Computed values

Within PBEsol, a 2-atom Mn cluster on Ru(0001), with a full layer of H in fcc hollows (unreacted with the surface) (remark: the same calculation in r2SCAN+rVV10 missed its lab check; rests on an intact structure that is metastable against reacting with the surface) is found to have an energy of the heaped or upright form relative to the flat-lying form of 1.89 eV.
Within rev-vdW-DF2//r2SCAN+rVV10, the reaction HfCl3* → HfCl2* + Cl* (further dissociation; following HfCl4 → HfCl3* + Cl*; the grafted Hf is bonded to one N of the surface) on bare cubic TaN(100), distorted (A = 1.54 nm² per surface cell) (remark: not checked against measurements; its electronic state is in doubt; the ideal slab's distortion is peculiar to this cell) is found to have a net energy change on reaction, ΔE of 0.48 eV and an E_rxn to the product, at the best site located of 0.19 eV.
Within RPBE, the C–C complex (C_S–C_S) in molybdenite (molybdenum(IV) sulfide) in P6_3/mmc, hexagonal (2H, exp. lattice constants, q = 0, D_3h defect symmetry) is found to have a d(C–C) at the defect of 1.732 Å.
the surface reaction Hf(NH2)Cl4(ads) → Hf(HCl)(NH)Cl3(ads) on HfN(100) with Hf/N termination was studied in harmonic transition-state theory on optB88-vdW//rev-vdW-DF2 (remark: the same calculation in rev-vdW-DF2 missed its lab check on barriers; no saddle was found on the path), where its log10 k_fwd (s⁻¹) at 200 °C equals -3.8, its log10 k_fwd (s⁻¹) at 300 °C equals -0.5 and its log10 k_fwd (s⁻¹) at 400 °C equals 1.8.
The reaction Al(N2H4)2* + 3 F* → AlF3(N2H4)2(g) at the added Al atom (originally bonded to 5 F) on α-AlF3(01-12) with one added AlF3 unit (1.92 nm² cell) was studied in HSE06-D3(BJ)//r2SCAN+rVV10 (remark: not checked against measurements; a state may be metastable), where its energy cost of releasing the etch product from the surface into the gas phase equals 4.31 eV.
Within HISS, O_i near the a-HfO2/a-Al2O3 interface (on the a-Al2O3 side, 0.9 Å from interface 2, bonds: 2 O at charge +2, 2 Al and 2 Hf at charge -2) (remark: one site in one model; includes a wider rearrangement of the stack; the defect moves or rebonds away from this site; not converged with the cell's size; the same calculation in HSE06 missed its lab check) is found to have a disproportionation energy U_eff for 2 D^q → D^(q+1) + D^(q−1), q = -1 of -0.71 eV.
Within RPBE at r2SCAN's lattice, Mg on Zr's site in monoclinic ZrO2 in P21/c (charge -2, C1 symmetry) is found to have an average Mg–O bond length over 2 bonds to the defect Mg of 2.067 Å.
Within ωB97M-V/SMD//B3LYP-D4 with 12 explicit outer waters, the aqueous ligand substitution [Fe(H2O)6]³⁺ + C4H13N3 → [Fe(C4H14N3)(OH)(H2O)3]³⁺ + 2 H2O (ligand, in any protonation state: diethylenetriamine) (remark: this method missed its lab check; the method's mean absolute error on like measurements is 2.5 log units) is found to have a log₁₀ K_bind (25 °C) of 15.4 and a standard reaction free energy ΔG° at 25 °C of -88.1 kJ mol⁻¹.
A C atom (in CH3; bonded to 3 H, and to 2 Cu of the surface) of the adsorbed product of the step AlMe3 → AlMe2* + Me* on bare (100)-oriented copper surface (coverage = 0.99/nm2) was studied in PBEsol ΔSCF on r2SCAN+rVV10 geometries (remark: its lab check passed, but had no case like this; the product may have lower forms), where its C 1s binding energy (referenced to the Fermi level, calibrated to one measured line) equals 283.43 eV.
Within HSE06 on r2SCAN geometries, an O atom (bonded to 3 In and 1 Ga; 3.18 Å from the defect) at an O vacancy (charge 0; the missing O was bonded to 1 In, 1 Ga and 2 Zn; nearest metals In at 1.7 Å, Zn at 1.9 Å, Zn at 2.2 Å, Ga at 2.6 Å and In at 3.6 Å) in amorphous In-Ga-Zn oxide (In:Ga:Zn = 3:2:1) (remark: such values missed their lab check; a learned potential made the glass; includes a lasting rearrangement of the glass) is found to have a NQCC C_Q for ¹⁷O of 3.16 MHz.
Within r²SCAN, a Ga vacancy near the interface of pseudomorphic Al0.5Ga0.5N on GaN(0001) (4.2 Å into the GaN from interface 2, the N face, (000-1), of GaN against Al0.5Ga0.5N, at a site bonded to 4 N) (remark: one site in one model; the same calculation in HSE06 missed its lab check) is found to have an ε(0/-1) − E_VBM, GaN of 0.93 eV, an ε(-1/-2) − E_VBM, GaN of 1.35 eV and an ε(-2/-3) − E_VBM, GaN of 1.77 eV.
F on O's site next to Sc on Hf's site in HfO2 in Pca21 (charge -1, spin 1/2, on the O site with 3 Hf at a mean 2.10 Å, about C1 symmetry, nucleus: Hf with 7 O at 2.05 to 2.23 Å, 3.41 Å from the atom with the most spin) was studied in r2SCAN on HSE06 geometries (remark: hardly checked against measurements for such a metal; this charge is never the stable one; the electron may be partly the host's own; the orbital term is left out, and may be large; the isotropic part lacks core polarization), where its isotropic component of the ¹⁷⁷Hf hyperfine tensor equals 29.0 MHz and its dipolar ¹⁷⁷Hf hyperfine coupling constant T (A∥ = a_iso + 2T) equals -0.87 MHz.
Within r2SCAN ΔSCF on r2SCAN+rVV10 geometries, a Cl atom (bonded to Ta; Cl-Ta 2.25 Å) of intact adsorbed TaCl5 on amorphous SiO2 surface with Si-CH3 species at an areal density of 4.1 nm⁻² (coverage = 0.69/nm2) (remark: not checked against measurements; one small patch, and a learned potential made the glass) is found to have a Cl 2p3/2 core-level shift vs. the mean of the 5 Cl atoms bonded to Ta in gas-phase TaCl5 of -1.08 eV, a ΔE_IS(Cl 2p3/2) relative to Cl bonded to Ta in gaseous TaCl5, averaged over 5 such Cl atoms of -0.40 eV and a screening-induced part of the Cl 2p3/2 core-level shift relative to the average of 5 Cl atoms bonded to Ta in free TaCl5 molecules of -0.68 eV.
Within ωB97M-V//ωB97X-D3(BJ), the gas-phase dissociative ionization e⁻ + MgCpCl → MgCl⁺ + Cp + 2 e⁻ (remark: not checked against measurements) is found to have a thermochemical reaction threshold ΔE(0 K) of 11.26 eV.
Within HSE06, an O vacancy near the interface of nitrided SiO2 on the polar faces of 4H-SiC (2.1 Å into the amorphous SiO2 from interface 1, the Si face, (0001), of 4H-SiC against nitrided SiO2, total charge 0, reaction: Si-Si + H2O → Si-OH + H-Si) (remark: one path at one site in one model; not checked against measurements) is found to have an initial-state energy relative to the isolated neutral site and gas-phase H2O of -0.32 eV, an apparent reaction barrier measured from the isolated neutral site and gaseous H2O of 0.44 eV and an E_FS − E(site⁰) − E(H2O, gas) of -2.16 eV.
The recoil ejection of SiO from the surface of 2×1 reconstructed Si0.5Ge0.5(100) surface, each dimer atom bearing one H, with O added at a density of 19.6 per square nanometre (kick along the outward normal to the group SiO as a whole with ligands that it shared with its neighbours, which has 2 Si-O, 1 Si-Ge and 1 O-Si bonds to the surface and whose Si lies 4.75 Å below the highest atom, 1.22 nm² cell at 0 K, one trajectory after a recoil of 16.37 eV) was studied in r2SCAN molecular dynamics (remark: may be off, as the trajectory didn't conserve energy well), where its magnetic moment summed over the atomic spheres of the SiO at 6.51 fs equals 0.00 Bohr magnetons, its magnetic moment summed over the atomic spheres of the SiO at 13.8 fs equals 0.00 Bohr magnetons, its magnetic moment summed over the atomic spheres of the SiO at 22.59 fs equals 0.00 Bohr magnetons, its magnetic moment summed over the atomic spheres of the SiO at 36.09 fs equals 0.00 Bohr magnetons, its magnetic moment summed over the atomic spheres of the SiO at 54.09 fs equals 0.00 Bohr magnetons and its magnetic moment summed over the atomic spheres of the SiO at 87.09 fs equals 0.00 Bohr magnetons.